Simulation summary

## formation of Hhfac* and NH2* from hfac* and NH3* on Rh(211), Hhfac: hexafluoroacetylacetone (enol), hfac: hexafluoroacetylacetonate
RPBE//rev-vdW-DF2 results
remark: not checked against measurements
reaction energy (each species adsorbed separately): -0.47 eV

## amorphous SiO2 with 4.1 OH per nm², reaction [CH3O3S]* + HfCl4 → Cl* + [CH3O3S]HfCl3 at a full inhibitor layer of methanesulfonic acid (bound by MeSO3H + OH* → CH3SO3* + H2O; 3.4 per nm²), less one molecule per cell,, 1.45 nm² cell
ωB97M-V//r2SCAN+rVV10 results
remark: not checked against measurements; one patch of a glass that a learned potential made; the slab has a lower form
reaction energy (from the separated reactants to the adsorbed products): -0.93 eV

## clean (110) facet of W, reaction HfCp2Me2 → Hf(C5H5)2Me* + Me* (HfCp2Me2 = bis(cyclopentadienyl)dimethylhafnium) at a full inhibitor layer of butanal (bound by butanal → C4H7O* + ½ H2; 4.0 per nm²), 1.48 nm² cell
r2SCAN+rVV10 results
remark: not checked against measurements; a product has no bond to the surface, and might desorb; other bonds change too; the inhibitors move aside, over an unknown barrier
reaction energy (from the separated reactants to the adsorbed products): -2.05 eV

## a-TiO2 with a surface OH coverage of 4.1 per nm², reaction O-[C6H11]* + HfCl4 → O-HfCl3* + [C6H11]Cl at a full inhibitor layer of 3-hexyne (bound by hexyne + H* → C6H11*; 2.7 per nm²), 1.46 nm² cell
HSE06-D3(BJ)//r2SCAN+rVV10 results
remark: not checked against measurements; one patch of a glass that a learned potential made
reaction energy (from the separated reactants to the adsorbed products): -1.19 eV
reaction energy (from the separated reactants to the separated products): -0.54 eV

## reaction SiHOC(CH3)(CHC(CH3)(O))* → acac* + SiH* on Ni/Si-terminated NiSi(010) (axes b < a < c), acac: acetylacetonate
r2SCAN+rVV10//rev-vdW-DF2 results
remark: not checked against measurements
reaction energy (each species adsorbed separately): -0.78 eV

## reaction NbCp(CO)4* → NbCp(CO)3* + CO* on Si-terminated NbSi2(10-12)
rev-vdW-DF2 results
remark: this method puts whole depositions too far uphill; the surface itself rearranges
reaction energy (each species adsorbed separately): -1.40 eV

## loss of one Cl atom from adsorbed Al(CH3)2ClF to the surface, forming Al(CH3)2F* and Cl*, on Al-terminated Al3Ti(110)
rev-vdW-DF2 results
remark: this method puts whole depositions too far uphill
reaction energy (each species adsorbed separately): 0.13 eV

## Re(0001) with 8.6 O per nm² on its terrace, etch step *ReO2 + *O → ReO3(g) (the Re is an adatom, and takes O from the terrace), 1.05 nm² cell
RPBE//r2SCAN+rVV10 results
remark: not checked against measurements; the open-shell product is less sure
reaction energy (to the separated products): 2.81 eV
desorption energy of the gaseous product: 2.57 eV
desorption energy of the gaseous product (from its lowest adsorbed form found): 2.67 eV

## surface reaction SiH4_ads → SiH3_ads + H_ads on single-crystal Cu(111)
r2SCAN+rVV10//rev-vdW-DF2 results
remark: not checked against measurements
reaction energy (each species adsorbed separately): -0.52 eV

## surface reaction BF2_ads → BF_ads + F_ads on single-crystal Mo(111)
rev-vdW-DF2 results
remark: not checked against measurements
reaction energy (each species adsorbed separately): -0.37 eV

## the reaction CH2CH2CHC* → CHCH2CHC* + H* on Ru(0001)
rev-vdW-DF2 results
remark: not checked against measurements
reaction energy (each species adsorbed separately): -0.33 eV

## AlH(CH3)2Cl + Ir(CO)3 → Al(CH3)2Cl + IrH(CO)3 reaction with all species adsorbed on Al/Ir-terminated IrAl(110)
rev-vdW-DF2 results
remark: this method puts whole depositions too far uphill; a bond is so stretched that an adsorbate may be little more than its pieces
reaction energy (each species adsorbed separately): 0.52 eV